Calculated properties

PBE gives carbon-site nitrogen (site 4 of 5) in rhombohedral SnSi4C5 (space group R3m) (1/15 substitution) a unit cell dimension a of 3.186 angstrom, a c-axis lattice parameter of 39.33 angstrom, an average of the 4 shortest interatomic distances from the doping site of 1.951 angstrom and a change in cell volume per atom of -0.689 %.

PBEsol gives a neutral platinum antisite on the silicon site in tetragonal PtPdSi (space group I-4m2) (+3% biaxial strain in the (001) plane, 24-atom supercell) an average outward displacement of the defect's nearest neighbors of 0.125 angstrom and a largest displacement of a host atom of 0.140 angstrom.

PET-OMat-S (machine-learned potential) predicts that hexagonal CoAg (space group P-6m2) has a ΔHf of 0.44 eV per atom.

r²SCAN gives the (010) surface of AuGa (space group Pnma) (7.5 Å film) an E_vac − EF of 4.35 eV.

PBEsol gives rhombohedral ScAl3O6 (space group R3) a density of 3.992 g cm⁻³, an average nearest-neighbor distance of 1.887 angstrom, a unit cell dimension a of 4.918 angstrom, a c-axis lattice parameter of 13.22 angstrom, a mean Sc–neighbor distance (6 nearest neighbors) of 2.103 angstrom and a mean Al–neighbor distance (6 nearest neighbors) of 1.930 angstrom.

PBE predicts that a (100)-oriented monoclinic Pb5S4Se surface (space group C2/m) (thickness t = 18.5 Å) has a calculated Eg^dir of 0.685 eV.

LDA predicts that rhombohedral BiSbTe3 (space group R3m) has an atomic volume of 31.5 Å^3/atom.

r2SCAN+rVV10 gives a neutral tungsten monovacancy in hexagonal WMoS2Se2 (space group P-6m2) (24-atom host supercell) (remark: doubtful: the moment doesn't fit the electron count, so bands are partly filled on this k-mesh) a total spin moment per cell of 1.198 μ_B and a highest spin moment of any atom of 0.125 μ_B.

PBEsol predicts that monoclinic Li2AsPSe4 (space group Cm) has an atomic volume of 20.0 Å^3/atom.

PBEsol predicts that a (0001)-oriented α-quartz GeO2 surface (space group P3221) (thickness t = 7.6 Å) has an ionization energy of 8.24 eV.

SevenNet-0+D3(BJ) (machine-learned potential) gives neutral interstitial oxygen in rhombohedral CdZnO2 (space group R3m) (supercell size: 28 atoms, reference: pure elements) a formation energy of 1.05 eV.

HSE03 predicts that a nanosheet of rhombohedral Sb2SSeTe (space group R3m) (3L) has a calculated Eg^dir of 0.566 eV.

PBEsol predicts that a (110)-oriented tetragonal ScAlN2 surface (space group P4/mmm) (thickness t = 4.3 Å) has an electron affinity of 2.57 eV.

LDA gives neutral interstitial sulfur in tetragonal Cd2TeS (space group P-4m2) (supercell size: 32 atoms, reference: pure elements) (remark: doubtful: it includes the strain energy of another functional's geometry) a formation energy of 0.37 eV.

PBEsol predicts that orthorhombic W2MoS6O3 (space group Cmmm) has a D(E) averaged from about 0.4 eV below to about 0.4 eV above EF of 0.311 states/eV per atom.

PBE0 gives aluminum-site titanium in rhombohedral MgScAlO4 (space group R3m) ((0001) biaxial strain ε∥ = +0.5% (ordered-cell indexing), 1 of 4 sublattice sites) a calculated max. energy gap near EF of 4.333 eV, a calculated energy of the lowest unoccupied state relative to the highest occupied state of 0.000 eV and a highest spin moment of any atom of 0.866 μ_B.

PBE gives cubic Co3Fe (space group Pm-3m) (remark: doubtful) an avg. Fermi velocity vF of 3.012 10⁵ m/s.

PET-OMat-S (machine-learned potential) gives germanium-site antimony (next to 1 Ge and 3 Si) in trigonal SnGe2Si5 (space group P3m1) (1/8 substitution) a substitution energy of 0.80 eV.

WC predicts that a (010)-oriented wolframite-type ScTaO4 surface (space group P2/c) (thickness t = 5.7 Å) has an electron affinity of 2.96 eV.

rev-vdW-DF2 gives a neutral S interstitial in W4SSe7 (space group P3m1) (36-atom cell) a largest displacement of a host atom of 1.499 angstrom.

PBE+U gives trigonal Pb3HfZrTiO9 (space group P3m1) (remark: doubtful) a harmonic mean of the directional hole effective masses of 0.689 m0.

PBEsol predicts that a (11-20)-oriented trigonal Si2CGe surface (space group P3m1) (thickness t = 5.1 Å) has an E_vac − EF of 4.99 eV.

LDA predicts that chromium-site tin in tetragonal MnCr2O4 (space group I41md) (1/8 substitution) (remark: doubtful: the moment doesn't fit the electron count, so bands are partly filled on this k-mesh) has a total spin moment per cell of 3.005 μ_B and a highest spin moment of any atom of 4.069 μ_B.

PBEsol gives the (11-20) surface of BaPbS2 (space group R-3m) (4.3 Å film) an electron affinity of 1.74 eV.